{"compound": "one molecule of O2 on a freestanding graphene monolayer missing one six-membered ring, with one hydrogen atom on each of the 6 pore-edge atoms", "method": "HSE06-D3(BJ) on r2SCAN+rVV10 geometries", "remark": "r2SCAN+rVV10 missed its lab check on the few such cases measured; the gas may also react with the sheet; partly strain, at r2SCAN+rVV10's lattice constant", "energy at the top of the permeation barrier, measured from the gas-phase level [eV]": 1.45, "activation barrier E_a for the physisorbed species to penetrate the sheet [eV]": 1.55}